Relaxed structures from a DFT study of these cases:
- the reaction NiCl2* + PMe3(g) → NiCl2(PMe3)* at a top Ni atom (originally bonded to 5 O) on bare NiO(100)
- the reaction NiCl2(PMe3)* + 2 H* (on O) → Ni vacancy holding 2 H + NiCl2(PMe3)(g) at a top Ni atom (originally bonded to 5 O) on bare NiO(100)
- the reaction Ni* + 2 HCl(g) + PMe3(g) → Ni vacancy holding 2 H + NiCl2(PMe3)(g) at a top Ni atom (originally bonded to 5 O) on bare NiO(100)
- the etch reaction NiO(s) + 2 HCl(g) + PMe3(g) → NiCl2(PMe3)(g) + H2O(g) of bulk NiO (Fm-3m)
- a top Ni atom (originally bonded to 5 O) carrying 2 Cl (the surface has 2 H on its O atoms) on bare NiO(100)
- a top Ni atom (originally bonded to 5 O) carrying 2 Cl and 1 PMe3 (the surface has 2 H on its O atoms) on bare NiO(100)

They can include metastable forms and reference structures, such as a clean host or a free molecule. Learned potentials proposed many of the starting structures, and made any amorphous part.

A slab (C3Cl2H11Ni80O80P), relaxed in r2SCAN+rVV10 with the first 64 atoms held:
177
Lattice="11.7531 0 0 2.9383 11.7208 0 0 0 27.5" pbc="T T F"
O 0 0.001 6
O 2.938 0.001 6
O 5.876 0.001 6
O 8.815 0.001 6
Ni 1.469 1.471 6.013
Ni 4.407 1.471 6.012
Ni 7.346 1.471 6.012
Ni 10.284 1.471 6.012
O 2.938 2.932 6
O 5.876 2.932 6
O 8.815 2.932 6
O 11.753 2.932 6
Ni 1.469 4.401 6.013
Ni 4.407 4.401 6.013
Ni 7.346 4.401 6.013
Ni 10.284 4.401 6.013
O 2.938 5.862 6
O 5.876 5.862 6
O 8.815 5.862 6
O 11.753 5.862 6
Ni 4.407 7.331 6.013
Ni 7.346 7.331 6.013
Ni 10.284 7.331 6.013
Ni 13.222 7.331 6.013
O 2.938 8.792 6
O 5.877 8.792 6
O 8.815 8.792 6
O 11.753 8.792 6
Ni 4.407 10.261 6.013
Ni 7.346 10.261 6.013
Ni 10.284 10.261 6.013
Ni 13.222 10.261 6.013
Ni 2.938 2.915 8.049
Ni 5.877 2.915 8.049
Ni 8.815 2.915 8.049
Ni 11.753 2.915 8.049
Ni 2.938 5.845 8.049
Ni 5.877 5.845 8.049
Ni 8.815 5.845 8.049
Ni 11.753 5.845 8.049
Ni 2.938 8.775 8.049
Ni 5.877 8.775 8.049
Ni 8.815 8.775 8.049
Ni 11.753 8.775 8.049
Ni 2.938 11.705 8.049
Ni 5.876 11.705 8.049
Ni 8.815 11.705 8.049
Ni 11.753 11.705 8.049
O 1.469 1.448 8.062
O 4.407 1.448 8.061
O 7.346 1.448 8.061
O 10.284 1.448 8.062
O 1.469 4.378 8.062
O 4.407 4.378 8.062
O 7.346 4.378 8.062
O 10.284 4.378 8.062
O 4.407 7.308 8.062
O 7.346 7.308 8.062
O 10.284 7.308 8.062
O 13.222 7.308 8.062
O 4.407 10.238 8.062
O 7.346 10.238 8.062
O 10.284 10.238 8.062
O 13.222 10.238 8.062
Ni 1.468 1.439 10.123
Ni 4.409 1.443 10.123
Ni 7.347 1.443 10.124
Ni 10.285 1.439 10.125
O 2.94 2.91 10.13
O 5.874 2.915 10.131
O 8.811 2.908 10.131
O 11.75 2.907 10.126
Ni 1.47 4.374 10.137
Ni 4.403 4.379 10.145
Ni 7.342 4.378 10.138
Ni 10.281 4.375 10.125
O 5.883 5.825 10.137
O 8.811 5.838 10.132
O 11.755 5.839 10.131
Ni 4.406 7.299 10.124
Ni 7.339 7.307 10.133
Ni 10.284 7.302 10.127
Ni 13.227 7.296 10.144
O 2.926 8.771 10.137
O 5.881 8.771 10.134
O 8.818 8.767 10.125
O 11.761 8.764 10.133
Ni 4.411 10.224 10.133
Ni 7.343 10.229 10.129
Ni 10.287 10.231 10.123
Ni 13.228 10.226 10.138
O 2.938 11.692 10.131
O 5.875 11.699 10.125
O 8.821 11.702 10.122
O 11.76 11.694 10.129
O 2.927 5.824 10.153
O 4.397 7.281 12.113
O 1.46 1.428 12.182
O 4.414 1.44 12.186
O 7.359 1.438 12.188
O 10.281 1.429 12.191
Ni 2.934 2.897 12.2
Ni 5.879 2.908 12.203
Ni 8.809 2.901 12.203
Ni 11.746 2.892 12.194
O 1.466 4.364 12.217
O 7.326 4.391 12.229
O 10.269 4.359 12.188
Ni 8.802 5.836 12.213
Ni 11.749 5.825 12.202
Ni 5.833 5.873 12.221
O 7.343 7.302 12.202
O 10.28 7.299 12.189
Ni 2.979 8.709 12.217
Ni 8.82 8.771 12.195
Ni 11.763 8.758 12.208
O 4.409 10.223 12.202
O 7.361 10.239 12.182
O 10.295 10.236 12.186
O 13.25 10.204 12.234
Ni 2.941 11.675 12.213
Ni 5.888 11.69 12.193
Ni 8.824 11.697 12.196
Ni 11.762 11.683 12.2
O 4.399 4.376 12.257
Ni 2.958 5.849 12.275
O 13.234 7.283 12.254
Ni 5.856 8.738 12.262
Ni 1.473 1.399 14.222
Ni 4.423 1.414 14.232
Ni 7.351 1.411 14.236
Ni 10.282 1.405 14.231
O 2.918 2.831 14.227
O 5.908 2.863 14.23
O 11.724 2.864 14.244
Ni 10.26 4.356 14.226
O 11.69 5.797 14.23
Ni 10.274 7.285 14.236
Ni 7.388 7.373 14.236
O 8.864 8.758 14.248
O 11.738 8.776 14.232
Ni 4.508 10.239 14.233
Ni 7.393 10.248 14.24
Ni 10.289 10.217 14.234
O 5.892 11.718 14.247
O 8.823 2.874 14.265
Ni 4.391 4.242 14.327
Ni 1.399 4.278 14.266
Ni 7.392 4.298 14.278
O 5.983 5.818 14.286
O 8.802 5.823 14.268
Ni 13.116 7.259 14.325
O 2.945 8.856 14.287
O 6.007 8.875 14.284
Ni 13.181 10.257 14.285
O 2.942 11.677 14.273
O 8.841 11.694 14.254
O 11.756 11.685 14.26
O 2.803 5.696 14.376
H 5.385 6.275 14.895
H 3.381 8.251 14.903
Ni 2.593 5.482 16.273
H 0.783 1.825 16.389
H 10.679 3.674 16.397
Cl 4.5 4.387 16.734
Cl 13.261 7.402 16.751
H 2.443 2.024 17.02
H 10.886 5.347 16.994
C 1.39 2.244 17.197
P 1.15 4.047 17.238
C 11.101 4.296 17.193
H 1.07 1.792 18.139
H 10.647 3.998 18.14
C 1.57 4.468 18.968
H 2.628 4.27 19.14
H 13.128 5.527 19.139
H 12.721 3.868 19.654

A slab (C3Cl2H11Ni80O80P), relaxed in r2SCAN+rVV10 with the first 64 atoms held:
177
Lattice="11.7531 0 0 2.9383 11.7208 0 0 0 27.5" pbc="T T F"
O 0 0.001 6
O 2.938 0.001 6
O 5.876 0.001 6
O 8.815 0.001 6
Ni 1.469 1.471 6.013
Ni 4.407 1.471 6.012
Ni 7.346 1.471 6.012
Ni 10.284 1.471 6.012
O 2.938 2.932 6
O 5.876 2.932 6
O 8.815 2.932 6
O 11.753 2.932 6
Ni 1.469 4.401 6.013
Ni 4.407 4.401 6.013
Ni 7.346 4.401 6.013
Ni 10.284 4.401 6.013
O 2.938 5.862 6
O 5.876 5.862 6
O 8.815 5.862 6
O 11.753 5.862 6
Ni 4.407 7.331 6.013
Ni 7.346 7.331 6.013
Ni 10.284 7.331 6.013
Ni 13.222 7.331 6.013
O 2.938 8.792 6
O 5.877 8.792 6
O 8.815 8.792 6
O 11.753 8.792 6
Ni 4.407 10.261 6.013
Ni 7.346 10.261 6.013
Ni 10.284 10.261 6.013
Ni 13.222 10.261 6.013
Ni 2.938 2.915 8.049
Ni 5.877 2.915 8.049
Ni 8.815 2.915 8.049
Ni 11.753 2.915 8.049
Ni 2.938 5.845 8.049
Ni 5.877 5.845 8.049
Ni 8.815 5.845 8.049
Ni 11.753 5.845 8.049
Ni 2.938 8.775 8.049
Ni 5.877 8.775 8.049
Ni 8.815 8.775 8.049
Ni 11.753 8.775 8.049
Ni 2.938 11.705 8.049
Ni 5.876 11.705 8.049
Ni 8.815 11.705 8.049
Ni 11.753 11.705 8.049
O 1.469 1.448 8.062
O 4.407 1.448 8.061
O 7.346 1.448 8.061
O 10.284 1.448 8.062
O 1.469 4.378 8.062
O 4.407 4.378 8.062
O 7.346 4.378 8.062
O 10.284 4.378 8.062
O 4.407 7.308 8.062
O 7.346 7.308 8.062
O 10.284 7.308 8.062
O 13.222 7.308 8.062
O 4.407 10.238 8.062
O 7.346 10.238 8.062
O 10.284 10.238 8.062
O 13.222 10.238 8.062
Ni 1.468 1.439 10.124
Ni 4.409 1.443 10.123
Ni 7.347 1.443 10.124
Ni 10.285 1.44 10.125
O 2.94 2.909 10.13
O 5.874 2.913 10.131
O 8.812 2.909 10.13
O 11.751 2.908 10.126
Ni 1.47 4.374 10.137
Ni 4.403 4.379 10.145
Ni 7.342 4.378 10.137
Ni 10.281 4.375 10.125
O 5.884 5.825 10.137
O 8.811 5.839 10.131
O 11.755 5.838 10.131
Ni 4.406 7.299 10.124
Ni 7.339 7.307 10.133
Ni 10.284 7.302 10.127
Ni 13.227 7.296 10.144
O 2.926 8.772 10.137
O 5.881 8.772 10.134
O 8.818 8.767 10.125
O 11.76 8.763 10.133
Ni 4.411 10.224 10.133
Ni 7.343 10.229 10.129
Ni 10.287 10.231 10.123
Ni 13.228 10.227 10.138
O 2.939 11.693 10.131
O 5.875 11.699 10.125
O 8.82 11.7 10.122
O 11.759 11.694 10.129
O 2.926 5.825 10.153
O 4.398 7.282 12.112
O 1.461 1.427 12.183
O 4.416 1.439 12.185
O 7.36 1.437 12.188
O 10.281 1.432 12.19
Ni 2.935 2.897 12.2
Ni 5.879 2.908 12.202
Ni 8.809 2.902 12.202
Ni 11.746 2.892 12.194
O 1.465 4.364 12.216
O 7.326 4.39 12.229
O 10.268 4.361 12.187
Ni 8.802 5.837 12.212
Ni 11.749 5.825 12.202
Ni 5.832 5.873 12.221
O 7.344 7.301 12.202
O 10.281 7.298 12.189
Ni 2.979 8.709 12.217
Ni 8.82 8.771 12.195
Ni 11.763 8.758 12.208
O 4.408 10.223 12.202
O 7.36 10.239 12.182
O 10.294 10.235 12.186
O 13.249 10.205 12.233
Ni 2.941 11.675 12.213
Ni 5.888 11.69 12.193
Ni 8.824 11.697 12.196
Ni 11.762 11.683 12.199
O 4.398 4.377 12.256
Ni 2.958 5.849 12.274
O 13.234 7.283 12.254
Ni 5.855 8.738 12.262
Ni 1.473 1.399 14.222
Ni 4.423 1.414 14.232
Ni 7.351 1.411 14.236
Ni 10.282 1.405 14.231
O 2.919 2.831 14.226
O 5.908 2.863 14.229
O 11.721 2.865 14.244
Ni 10.26 4.356 14.226
O 11.689 5.796 14.23
Ni 10.275 7.285 14.237
Ni 7.388 7.374 14.236
O 8.864 8.758 14.247
O 11.738 8.775 14.232
Ni 4.508 10.239 14.233
Ni 7.394 10.249 14.24
Ni 10.289 10.217 14.233
O 5.893 11.716 14.247
O 8.823 2.876 14.265
Ni 4.39 4.241 14.324
Ni 1.399 4.278 14.264
Ni 7.391 4.298 14.278
O 5.989 5.819 14.288
O 8.803 5.823 14.267
Ni 13.116 7.258 14.325
O 2.944 8.857 14.287
O 6.009 8.875 14.284
Ni 13.181 10.257 14.286
O 2.941 11.678 14.273
O 8.841 11.694 14.253
O 11.757 11.686 14.259
O 2.802 5.695 14.376
H 5.392 6.262 14.907
H 3.378 8.253 14.905
Ni 2.592 5.48 16.272
H 0.779 1.821 16.39
H 10.685 3.68 16.398
Cl 4.503 4.389 16.732
Cl 13.259 7.399 16.752
H 2.447 2.019 17
H 10.891 5.342 17.024
C 1.396 2.238 17.192
P 1.156 4.041 17.241
C 11.107 4.289 17.204
H 1.089 1.782 18.136
H 10.655 3.973 18.146
C 1.582 4.455 18.971
H 2.64 4.25 19.14
H 1.395 5.515 19.145
H 0.979 3.858 19.658

A slab (C3Cl2H11Ni80O80P), relaxed in r2SCAN+rVV10 with the first 64 atoms held:
177
Lattice="11.7531 0 0 2.9383 11.7208 0 0 0 27.5" pbc="T T F"
O 0 0.001 6
O 2.938 0.001 6
O 5.876 0.001 6
O 8.815 0.001 6
Ni 1.469 1.471 6.013
Ni 4.407 1.471 6.012
Ni 7.346 1.471 6.012
Ni 10.284 1.471 6.012
O 2.938 2.932 6
O 5.876 2.932 6
O 8.815 2.932 6
O 11.753 2.932 6
Ni 1.469 4.401 6.013
Ni 4.407 4.401 6.013
Ni 7.346 4.401 6.013
Ni 10.284 4.401 6.013
O 2.938 5.862 6
O 5.876 5.862 6
O 8.815 5.862 6
O 11.753 5.862 6
Ni 4.407 7.331 6.013
Ni 7.346 7.331 6.013
Ni 10.284 7.331 6.013
Ni 13.222 7.331 6.013
O 2.938 8.792 6
O 5.877 8.792 6
O 8.815 8.792 6
O 11.753 8.792 6
Ni 4.407 10.261 6.013
Ni 7.346 10.261 6.013
Ni 10.284 10.261 6.013
Ni 13.222 10.261 6.013
Ni 2.938 2.915 8.049
Ni 5.877 2.915 8.049
Ni 8.815 2.915 8.049
Ni 11.753 2.915 8.049
Ni 2.938 5.845 8.049
Ni 5.877 5.845 8.049
Ni 8.815 5.845 8.049
Ni 11.753 5.845 8.049
Ni 2.938 8.775 8.049
Ni 5.877 8.775 8.049
Ni 8.815 8.775 8.049
Ni 11.753 8.775 8.049
Ni 2.938 11.705 8.049
Ni 5.876 11.705 8.049
Ni 8.815 11.705 8.049
Ni 11.753 11.705 8.049
O 1.469 1.448 8.062
O 4.407 1.448 8.061
O 7.346 1.448 8.061
O 10.284 1.448 8.062
O 1.469 4.378 8.062
O 4.407 4.378 8.062
O 7.346 4.378 8.062
O 10.284 4.378 8.062
O 4.407 7.308 8.062
O 7.346 7.308 8.062
O 10.284 7.308 8.062
O 13.222 7.308 8.062
O 4.407 10.238 8.062
O 7.346 10.238 8.062
O 10.284 10.238 8.062
O 13.222 10.238 8.062
Ni 1.473 1.442 10.128
Ni 4.404 1.441 10.126
Ni 7.344 1.441 10.121
Ni 10.287 1.442 10.123
O 2.942 2.909 10.131
O 5.875 2.903 10.125
O 8.82 2.903 10.123
O 11.762 2.909 10.131
Ni 1.476 4.376 10.137
Ni 4.411 4.379 10.132
Ni 7.343 4.374 10.128
Ni 10.287 4.372 10.123
O 2.924 5.832 10.137
O 5.881 5.829 10.131
O 8.816 5.838 10.123
O 11.758 5.841 10.13
Ni 4.407 7.302 10.123
Ni 7.339 7.297 10.132
Ni 10.284 7.302 10.127
Ni 13.227 7.306 10.145
O 5.884 8.778 10.139
O 8.811 8.766 10.133
O 11.757 8.765 10.132
Ni 4.404 10.226 10.146
Ni 7.34 10.226 10.139
Ni 10.28 10.228 10.124
Ni 13.225 10.23 10.136
O 2.94 11.697 10.131
O 5.87 11.692 10.132
O 8.808 11.694 10.128
O 11.752 11.694 10.126
O 2.929 8.779 10.151
O 4.399 7.303 12.111
O 1.478 1.442 12.196
O 4.413 1.433 12.19
O 7.344 1.427 12.184
O 10.288 1.441 12.184
Ni 2.947 2.907 12.212
Ni 5.884 2.898 12.195
Ni 8.819 2.895 12.195
Ni 11.766 2.904 12.201
O 1.496 4.385 12.227
O 4.41 4.367 12.2
O 7.358 4.351 12.18
O 10.291 4.358 12.184
Ni 8.818 5.817 12.195
Ni 11.764 5.828 12.206
Ni 2.982 5.875 12.22
O 7.345 7.291 12.199
O 10.281 7.292 12.189
Ni 5.831 8.712 12.218
Ni 8.801 8.751 12.213
Ni 11.748 8.759 12.203
O 7.32 10.203 12.233
O 10.268 10.229 12.185
O 13.218 10.228 12.216
Ni 2.938 11.691 12.204
Ni 5.876 11.681 12.21
Ni 8.805 11.684 12.201
Ni 11.746 11.691 12.192
Ni 5.855 5.854 12.26
O 13.234 7.303 12.256
Ni 2.954 8.74 12.263
O 4.397 10.214 12.258
O 11.737 0.019 14.232
Ni 1.486 1.431 14.239
Ni 4.411 1.421 14.237
Ni 7.344 1.416 14.227
Ni 10.291 1.434 14.224
O 5.89 2.832 14.249
Ni 4.5 4.308 14.232
Ni 7.388 4.304 14.241
Ni 10.29 4.339 14.234
O 8.861 5.798 14.25
O 11.736 5.787 14.23
Ni 7.381 7.175 14.229
Ni 10.275 7.266 14.236
O 11.691 8.762 14.228
Ni 10.26 10.193 14.222
O 5.903 11.701 14.239
O 11.73 11.69 14.241
O 2.949 2.889 14.265
O 8.834 2.863 14.257
O 11.757 2.886 14.258
Ni 1.432 4.303 14.278
O 2.942 5.714 14.288
O 6.005 5.681 14.279
Ni 13.12 7.303 14.333
O 5.985 8.744 14.288
O 8.801 8.733 14.267
Ni 4.39 10.322 14.336
Ni 7.391 10.254 14.285
Ni 13.155 10.277 14.259
O 8.824 11.672 14.263
O 2.808 8.865 14.399
H 3.391 6.308 14.905
H 5.388 8.301 14.908
Ni 2.563 9.106 16.277
H 9.612 1.017 16.408
H 10.698 10.883 16.403
Cl 4.492 10.18 16.745
Cl 13.24 7.175 16.765
H 11.266 0.825 17.058
H 10.883 9.234 17.067
C 10.211 0.61 17.229
C 11.102 10.29 17.23
P 12.904 10.529 17.292
H 9.883 1.077 18.159
H 10.635 10.627 18.157
C 13.314 10.119 19.024
H 13.116 9.062 19.199
H 2.619 10.315 19.198
H 12.712 10.723 19.707

A slab (C3Cl2H11Ni80O80P, net moment 2 μB), relaxed in r2SCAN+rVV10 with the first 64 atoms held:
177
Lattice="11.7531 0 0 2.9383 11.7208 0 0 0 27.5" pbc="T T F"
O 0 0.001 6
O 2.938 0.001 6
O 5.876 0.001 6
O 8.815 0.001 6
Ni 1.469 1.471 6.013
Ni 4.407 1.471 6.012
Ni 7.346 1.471 6.012
Ni 10.284 1.471 6.012
O 2.938 2.932 6
O 5.876 2.932 6
O 8.815 2.932 6
O 11.753 2.932 6
Ni 1.469 4.401 6.013
Ni 4.407 4.401 6.013
Ni 7.346 4.401 6.013
Ni 10.284 4.401 6.013
O 2.938 5.862 6
O 5.876 5.862 6
O 8.815 5.862 6
O 11.753 5.862 6
Ni 4.407 7.331 6.013
Ni 7.346 7.331 6.013
Ni 10.284 7.331 6.013
Ni 13.222 7.331 6.013
O 2.938 8.792 6
O 5.877 8.792 6
O 8.815 8.792 6
O 11.753 8.792 6
Ni 4.407 10.261 6.013
Ni 7.346 10.261 6.013
Ni 10.284 10.261 6.013
Ni 13.222 10.261 6.013
Ni 2.938 2.915 8.049
Ni 5.877 2.915 8.049
Ni 8.815 2.915 8.049
Ni 11.753 2.915 8.049
Ni 2.938 5.845 8.049
Ni 5.877 5.845 8.049
Ni 8.815 5.845 8.049
Ni 11.753 5.845 8.049
Ni 2.938 8.775 8.049
Ni 5.877 8.775 8.049
Ni 8.815 8.775 8.049
Ni 11.753 8.775 8.049
Ni 2.938 11.705 8.049
Ni 5.876 11.705 8.049
Ni 8.815 11.705 8.049
Ni 11.753 11.705 8.049
O 1.469 1.448 8.062
O 4.407 1.448 8.061
O 7.346 1.448 8.061
O 10.284 1.448 8.062
O 1.469 4.378 8.062
O 4.407 4.378 8.062
O 7.346 4.378 8.062
O 10.284 4.378 8.062
O 4.407 7.308 8.062
O 7.346 7.308 8.062
O 10.284 7.308 8.062
O 13.222 7.308 8.062
O 4.407 10.238 8.062
O 7.346 10.238 8.062
O 10.284 10.238 8.062
O 13.222 10.238 8.062
Ni 1.471 1.442 10.128
Ni 4.405 1.441 10.125
Ni 7.346 1.44 10.124
Ni 10.286 1.441 10.124
O 2.941 2.91 10.13
O 5.877 2.902 10.124
O 8.817 2.904 10.122
O 11.758 2.909 10.13
Ni 1.474 4.375 10.135
Ni 4.412 4.377 10.13
Ni 7.343 4.374 10.13
Ni 10.287 4.372 10.123
O 2.926 5.832 10.132
O 5.882 5.829 10.132
O 8.817 5.836 10.125
O 11.76 5.843 10.132
Ni 4.407 7.302 10.124
Ni 7.341 7.296 10.129
Ni 10.284 7.303 10.127
Ni 13.227 7.308 10.145
O 5.882 8.778 10.133
O 8.811 8.766 10.131
O 11.756 8.768 10.133
Ni 4.401 10.226 10.145
Ni 7.341 10.228 10.135
Ni 10.282 10.23 10.125
Ni 13.227 10.228 10.142
O 2.94 11.695 10.132
O 5.872 11.692 10.132
O 8.811 11.694 10.129
O 11.754 11.694 10.129
O 2.928 8.776 10.157
O 4.398 7.3 12.115
O 1.472 1.445 12.194
O 4.411 1.435 12.187
O 7.345 1.429 12.189
O 10.281 1.438 12.187
Ni 2.944 2.905 12.209
Ni 5.886 2.894 12.197
Ni 8.817 2.895 12.198
Ni 11.76 2.902 12.201
O 1.496 4.385 12.221
O 4.417 4.363 12.195
O 7.354 4.354 12.187
O 10.29 4.358 12.184
Ni 8.82 5.817 12.196
Ni 11.762 5.83 12.203
Ni 2.98 5.867 12.207
O 7.348 7.285 12.193
O 10.28 7.298 12.189
Ni 5.839 8.715 12.203
Ni 8.803 8.756 12.211
Ni 11.748 8.767 12.208
O 7.324 10.205 12.225
O 10.272 10.234 12.189
O 13.23 10.215 12.226
Ni 2.932 11.693 12.207
Ni 5.874 11.683 12.205
Ni 8.806 11.686 12.2
Ni 11.751 11.688 12.2
Ni 5.855 5.853 12.265
O 13.238 7.31 12.257
Ni 2.964 8.731 12.283
O 4.392 10.211 12.255
O 11.724 0.028 14.234
Ni 1.474 1.432 14.24
Ni 4.408 1.418 14.235
Ni 7.348 1.409 14.238
Ni 10.277 1.434 14.236
Ni 4.494 4.293 14.223
Ni 7.388 4.302 14.243
Ni 10.288 4.34 14.232
O 11.736 5.791 14.225
Ni 7.393 7.183 14.219
Ni 10.273 7.278 14.239
O 5.988 8.715 14.247
O 11.683 8.775 14.234
Ni 10.261 10.208 14.236
O 5.901 11.701 14.23
O 5.888 2.831 14.257
O 2.943 2.886 14.265
O 8.83 2.87 14.257
O 11.752 2.89 14.256
Ni 1.427 4.305 14.267
O 2.968 5.694 14.253
O 6.001 5.684 14.303
O 8.862 5.803 14.253
Ni 13.103 7.321 14.319
O 8.796 8.743 14.265
Ni 4.369 10.333 14.32
Ni 7.383 10.257 14.274
Ni 13.157 10.276 14.279
O 8.815 11.674 14.258
O 11.727 11.693 14.253
O 2.794 8.887 14.473
H 3.438 6.349 14.793
H 5.329 8.225 14.764
Ni 3.385 8.31 16.205
H 4.823 5.084 16.644
H 6.658 6.971 16.676
Cl 13.296 7.19 16.671
Cl 4.489 10.163 16.665
H 3.291 5.111 17.558
C 4.34 5.4 17.574
C 6.308 7.424 17.609
H 6.569 8.48 17.618
P 4.506 7.207 17.686
H 4.851 4.92 18.412
H 6.788 6.91 18.445
C 4.046 7.63 19.39
H 2.985 7.424 19.529
H 4.219 8.695 19.546
H 4.631 7.053 20.109

A slab (C3Cl2H11Ni80O80P, net moment 2 μB), relaxed in r2SCAN+rVV10 with the first 64 atoms held:
177
Lattice="11.7531 0 0 2.9383 11.7208 0 0 0 27.5" pbc="T T F"
O 0 0.001 6
O 2.938 0.001 6
O 5.876 0.001 6
O 8.815 0.001 6
Ni 1.469 1.471 6.013
Ni 4.407 1.471 6.012
Ni 7.346 1.471 6.012
Ni 10.284 1.471 6.012
O 2.938 2.932 6
O 5.876 2.932 6
O 8.815 2.932 6
O 11.753 2.932 6
Ni 1.469 4.401 6.013
Ni 4.407 4.401 6.013
Ni 7.346 4.401 6.013
Ni 10.284 4.401 6.013
O 2.938 5.862 6
O 5.876 5.862 6
O 8.815 5.862 6
O 11.753 5.862 6
Ni 4.407 7.331 6.013
Ni 7.346 7.331 6.013
Ni 10.284 7.331 6.013
Ni 13.222 7.331 6.013
O 2.938 8.792 6
O 5.877 8.792 6
O 8.815 8.792 6
O 11.753 8.792 6
Ni 4.407 10.261 6.013
Ni 7.346 10.261 6.013
Ni 10.284 10.261 6.013
Ni 13.222 10.261 6.013
Ni 2.938 2.915 8.049
Ni 5.877 2.915 8.049
Ni 8.815 2.915 8.049
Ni 11.753 2.915 8.049
Ni 2.938 5.845 8.049
Ni 5.877 5.845 8.049
Ni 8.815 5.845 8.049
Ni 11.753 5.845 8.049
Ni 2.938 8.775 8.049
Ni 5.877 8.775 8.049
Ni 8.815 8.775 8.049
Ni 11.753 8.775 8.049
Ni 2.938 11.705 8.049
Ni 5.876 11.705 8.049
Ni 8.815 11.705 8.049
Ni 11.753 11.705 8.049
O 1.469 1.448 8.062
O 4.407 1.448 8.061
O 7.346 1.448 8.061
O 10.284 1.448 8.062
O 1.469 4.378 8.062
O 4.407 4.378 8.062
O 7.346 4.378 8.062
O 10.284 4.378 8.062
O 4.407 7.308 8.062
O 7.346 7.308 8.062
O 10.284 7.308 8.062
O 13.222 7.308 8.062
O 4.407 10.238 8.062
O 7.346 10.238 8.062
O 10.284 10.238 8.062
O 13.222 10.238 8.062
Ni 1.473 1.443 10.126
Ni 4.405 1.442 10.126
Ni 7.345 1.44 10.124
Ni 10.286 1.442 10.122
O 2.944 2.911 10.13
O 5.878 2.901 10.126
O 8.819 2.902 10.122
O 11.761 2.909 10.13
Ni 1.476 4.376 10.137
Ni 4.412 4.379 10.133
Ni 7.343 4.374 10.129
Ni 10.286 4.372 10.124
O 2.925 5.831 10.136
O 5.88 5.828 10.131
O 8.815 5.836 10.125
O 11.758 5.841 10.131
Ni 4.407 7.302 10.123
Ni 7.339 7.297 10.132
Ni 10.283 7.301 10.126
Ni 13.228 7.306 10.145
O 5.884 8.779 10.138
O 8.812 8.765 10.131
O 11.757 8.767 10.129
Ni 4.403 10.225 10.145
Ni 7.34 10.227 10.138
Ni 10.28 10.229 10.124
Ni 13.226 10.228 10.135
O 2.939 11.695 10.129
O 5.87 11.692 10.133
O 8.809 11.693 10.13
O 11.751 11.696 10.128
O 2.929 8.778 10.155
O 4.401 7.3 12.111
O 1.476 1.445 12.192
O 4.412 1.435 12.189
O 7.347 1.424 12.191
O 10.284 1.442 12.183
Ni 2.947 2.908 12.212
Ni 5.885 2.897 12.198
Ni 8.818 2.894 12.197
Ni 11.764 2.904 12.201
O 7.358 4.35 12.182
O 1.497 4.386 12.227
O 4.411 4.367 12.202
O 10.29 4.357 12.185
Ni 8.817 5.817 12.196
Ni 11.762 5.828 12.204
Ni 2.982 5.873 12.221
O 7.344 7.293 12.2
O 10.277 7.292 12.187
Ni 5.834 8.713 12.219
Ni 8.8 8.753 12.213
Ni 11.747 8.759 12.196
O 7.322 10.203 12.232
O 10.27 10.231 12.186
O 13.221 10.227 12.216
Ni 2.938 11.694 12.197
Ni 5.877 11.683 12.207
Ni 8.805 11.685 12.202
Ni 11.747 11.69 12.197
Ni 5.856 5.852 12.261
O 13.236 7.304 12.252
Ni 2.966 8.728 12.279
O 4.399 10.211 12.253
O 11.735 0.032 14.216
Ni 1.484 1.433 14.239
Ni 4.411 1.423 14.237
Ni 7.347 1.412 14.236
Ni 10.288 1.436 14.225
Ni 4.5 4.311 14.234
Ni 7.387 4.303 14.242
Ni 10.287 4.339 14.234
O 8.859 5.8 14.249
O 11.733 5.786 14.228
Ni 7.376 7.177 14.231
Ni 10.27 7.27 14.235
O 11.68 8.765 14.214
Ni 10.257 10.195 14.224
Ni 13.161 10.27 14.244
O 5.906 11.705 14.234
O 5.89 2.83 14.251
O 2.948 2.891 14.266
O 8.833 2.861 14.262
O 11.755 2.889 14.258
Ni 1.43 4.304 14.276
O 2.941 5.716 14.294
O 6.005 5.68 14.28
Ni 13.107 7.31 14.32
O 5.979 8.745 14.294
O 8.796 8.737 14.267
Ni 4.382 10.331 14.321
Ni 7.387 10.256 14.285
O 8.824 11.673 14.263
O 11.739 11.679 14.259
O 2.804 8.883 14.398
H 3.382 6.325 14.903
H 5.368 8.306 14.902
Ni 2.437 9.25 16.261
H 9.808 0.823 16.582
H 10.895 10.668 16.583
Cl 13.166 7.318 16.7
Cl 4.378 10.276 16.707
H 11.363 0.738 17.444
C 10.303 0.494 17.5
H 10.987 9.131 17.475
C 11.228 10.193 17.511
P 13.025 10.417 17.635
H 9.842 1.003 18.35
H 10.72 10.667 18.353
C 13.43 10.024 19.362
H 13.241 8.964 19.535
H 2.736 10.222 19.529
H 12.83 10.621 20.051
